[Pb(C3H3O4)(H2O)3]+ in water, roughly square pyramidal, singlet, ligand bound by 2 carboxyl O, protonated at carboxyl O; ligand, in any protonation state: malonate; B3LYP-D4/C-PCM with no outer waters; min. Pb–O bond length (ligand carboxyl O): 2.438 Å; longest Pb–O(carboxyl) bond length: 2.698 Å; minimum Pb–O(H2O) bond distance: 2.550 Å; longest Pb–water bond distance: 2.627 Å